Simulation summary

rhodium (Rh) (Fm$\bar{3}$m) | SOGGA11 | density of states within about 0.4 eV of the Fermi level 1.448 states/eV per atom
IrRhSrGe$_2$ (I$\bar{4}$m2), neutral germanium-on-rhodium antisite defect, 25 atoms/cell | mBEEF | density of states within about 0.4 eV of the Fermi level 0.356 states/eV per atom
Al$_4$Ir$_2$Cu (P4/mmm) | DFT (r2SCAN) | density of states within about 0.4 eV of the Fermi level 0.334 states/eV per atom
AlInZr$_6$ (Pm$\bar{3}$), germanium substitutional on aluminum, 1 out of 4 | DFT (PBEsol) | density of states within about 0.4 eV of the Fermi level 1.119 states/eV per atom
Cu$_5$Y$_4$La (P4/mmm), zirconium substitutional on yttrium (site 2 of 2), 1 out of 16 | DFT (r2SCAN) | density of states within about 0.4 eV of the Fermi level 0.692 states/eV per atom
Nb$_3$Ti$_4$ (P2$_1$/m), neutral titanium-on-niobium antisite defect (site 1 of 3), 28 atoms/cell | DFT (r2SCAN) | density of states within about 0.4 eV of the Fermi level 1.422 states/eV per atom
Zr6C5O (C2/m) | hybrid DFT (HSE06) | density of states within about 0.4 eV of the Fermi level 0.179 states/eV per atom
HfNb2IrO8 (Cmmm), neutral O interstitial, 24-atom cell | optB88-vdW | density of states within about 0.4 eV of the Fermi level 0.093 states/eV per atom
IrFeB (Fdd2) | DFT (PBEsol) | density of states within about 0.4 eV of the Fermi level 0.656 states/eV per atom | spin polarisation near the Fermi level -31.28 % | shear modulus (Hill average) 84.03 GPa | Young's modulus (Hill average) 224.7 GPa | largest spin moment on one atom 2.287 μB | Poisson's ratio (Hill average) 0.337
Cu$_2$TiHfGe$_4$ (P4mm), neutral missing hafnium atom, 32 atoms/cell | r²SCAN+SOC | density of states within about 0.4 eV of the Fermi level 0.402 states/eV per atom
FeBi2O6 (P42/mnm), As substituting for Bi, 1 in 8 | hybrid DFT (HSE06) | density of states within about 0.4 eV of the Fermi level 0.066 states/eV per atom | spin polarisation near the Fermi level -29.96 % | net spin moment of the cell 16.86 μB | largest spin moment on one atom 4.094 μB
ReMo$_3$S$_4$Se$_4$ (Pmm2) | DFT (LDA) | density of states within about 0.4 eV of the Fermi level 0.237 states/eV per atom
Al$_3$Ir$_2$Mn (P4/mmm) | DFT (LDA) | density of states within about 0.4 eV of the Fermi level 0.387 states/eV per atom | spin polarisation near the Fermi level -20.26 % | largest spin moment on one atom 2.138 μB
NbAu2 (P6/mmm) | r²SCAN+SOC | density of states within about 0.4 eV of the Fermi level 0.332 states/eV per atom
VCr2Mn (I4/mmm), Co substituting for Mn, 1 in 8 | r²SCAN+rVV10 (remark: doubtful: the cells may be in different spin or electronic states, so their differences needn't come from the stated change) | density of states within about 0.4 eV of the Fermi level 0.345 states/eV per atom | spin polarisation near the Fermi level 18.46 % | net spin moment of the cell 1.212 μB | largest spin moment on one atom 2.945 μB
NbW3S3Se5 (P3m1) | DFT (LDA) | density of states within about 0.4 eV of the Fermi level 0.256 states/eV per atom